DFT results

According to rev-vdW-DF2//r2SCAN+rVV10, the etch step (*O)3SiF + H2O(g) → (*O)2SiF(OH) + *OH (H2O breaking the Si-O back bond; biaxially strained by +2%) on α-cristobalite SiO₂(101) surface with 4.9 single silanols/nm² (1.70 nm² slab model) (remark: not checked against measurements) has a ΔE_ads prior to reaction (< 0 when bound) of -0.66 eV, an energy of the product state with respect to the non-interacting reactants of 0.35 eV and a reaction energy from separated reactants to product at the most favorable site found of -0.10 eV.